First-principles data

compound, system, functional, remark, "ω_max of the guest (harmonic, fixed sheet) [1/cm]", wavenumber of the guest's 2nd highest vibration in the harmonic approximation (sheet immobilised) [1/cm], harmonic wavenumber ν̃ of the 3rd highest guest mode (rigid sheet) [1/cm]
atomic chlorine (one atom) on free-standing pristine ML 1H-MoS2, permeation TS, r2SCAN+rVV10, bonds of the sheet break open; new bonds form within the sheet, 366, 235, 193